Q: What does PBEsol ΔSCF on r²SCAN+rVV10 geometries give for a Zr atom (in C9H17N2O3Zr; bonded to 2 N and 3 C, and to 2 O of the surface) of the adsorbed product of the step O-Zr(C5H5)(NMe2)2* + O3 → O-Zr(NMe2)2(C5H5O3)* (earlier: ZrCp(NMe2)3 binds at O-H and loses NMe2 as HNMe2) on OH-terminated m-ZrO2(-111) (4.5 bridging OH nm⁻²) (surface concentration Γ = 0.75 nm⁻²) (remark: its lab check passed, but had no case like this; the product may have lower forms; less sure for a transition metal in a compound)?
A: The XPS chemical shift of Zr 3d5/2 from the substrate component is -0.73 eV.